Calculated properties

* amorphous In-Ga-Zn oxide (In:Ga:Zn = 5:1:6), H atom (neighbours In at 1.85 Å (which has 4 O), In at 2.00 Å (4 O), In at 2.39 Å (5 O); nearest O at 2.55 and 2.58 Å) at an O vacancy holding one H (charge -1; as H on metal; the missing O was bonded to 4 In; nearest metals In at 1.7 Å, In at 2.2 Å, In at 2.3 Å, In at 2.6 Å and In at 3.7 Å): LAK on r²SCAN geometries (remark: such values missed their lab check, which had only other elements; a learned potential made the glass; it may ionize in a larger cell; metals trap two of the electrons, and in HSE06 such forms are almost never as stable as charge +1) electric quadrupole coupling constant C_Q of the ²H nucleus 0.056 MHz, quadrupolar asymmetry 0.24
* low-density amorphous structure of InGaZnO4 at 4.75 grams per cubic centimetre, H atom (neighbours Zn at 1.72 Å (which has 3 O), In at 2.20 Å (5 O), In at 2.21 Å (5 O); nearest O at 2.37 and 2.64 Å) at interstitial H (charge -1; as H on metal; nearest metals Zn at 1.7 Å, In at 2.2 Å, In at 2.2 Å, Ga at 2.9 Å and In at 3.3 Å): r2SCAN (remark: such values missed their lab check, which had only other elements; a learned potential made the glass; usually not the lowest form at this charge; includes a lasting rearrangement of the glass) electric quadrupole coupling constant C_Q of the ²H nucleus 0.045 MHz, quadrupolar asymmetry 0.41